Computed values

With HSE12s, we obtain for the hexagonal ZrV2 (10-10) surface [P63/mmc] (t_film = 8.9 Å) a workfunction of 3.55 eV. Calculations on the orthorhombic TiVO4 (110) surface [Pmma] (t_film = 7.9 Å) with PBEsol yield a workfunction of 4.68 eV. With HSEsol+SOC, we obtain for the hexagonal Sr2Cu3Al6 (10-10) surface [P-62m] (t_film = 20.1 Å) a workfunction of 2.94 eV. Calculations on the monoclinic In2Al (001) surface [C2/c] (t_film = 6.7 Å) with r2SCAN+D3(BJ)-ATM+SOC yield a workfunction of 4.13 eV. With HSE06, we obtain for the (100) surface of SrPdZnSn2 [P4/nmm] (6.8 Å film) a workfunction of 3.87 eV. With PBEsol, we obtain for a (101) film of Pd2AgCu3 (about 8 Å thick ({310} on the underlying cubic axes), with Li for the outermost Cu) a workfunction of 3.76 eV. Calculations on the monoclinic Au4Ag3In2 (001) surface [C2/m] (t_film = 8.4 Å) with HSEsol yield a workfunction of 4.41 eV. With PBEsol, we obtain for the (10-10) surface plane of hexagonal Mg2Si (magnesium silicide) [P-62m] (t_film = 6.1 Å) a workfunction of 3.97 eV. Calculations on the tetragonal LaSnO (100) surface [P4/nmm] (t_film = 8.1 Å) with PBEsol yield a workfunction of 2.13 eV. With r2SCAN, we obtain for the tetragonal Fe4PtPd2Ni3 (110) surface [P4mm] (t_film = 7.4 Å) a workfunction of 4.62 eV. Calculations on the C40 chromium disilicide (0001) surface (t_film = 6.3 Å) with PBEsol yield a workfunction of 4.32 eV. Experimentally, CrSi2 (P6222) has a work function of 3.7 eV. Calculations on the orthorhombic LaYPd2In4 (010) surface [Amm2] (t_film = 4.6 Å) with r2SCAN+D3(BJ)-ATM yield a workfunction of 3.90 eV. Calculations on the rhombohedral CoPt2Cu (11-20) surface [R-3m] (t_film = 13.4 Å) with LDA yield a workfunction of 4.99 eV. With LDA, we obtain for the rhombohedral Y4PdZn2Al (10-10) surface [R-3m] (t_film = 5.7 Å) a workfunction of 2.77 eV. With HSE03, we obtain for a (001) film of ZnInGa (about 12 Å thick (on the ordered crystal's own axes), with Al for the outermost Ga) (remark: doubtful) a workfunction of 3.77 eV. Calculations on the orthorhombic Zr2TiN (010) surface [Immm] (t_film = 8.1 Å) with vdW-DF-C09 yield a workfunction of 2.80 eV.